Computed values

crystal	symmetry	functional	magnetization M [μB per atom]
Mn2IrPtAl intermetallic	Cmmm, no. 65	r2SCAN	0.00
CoPt2Zn intermetallic	P4/mmm, no. 123	r2SCAN	0.00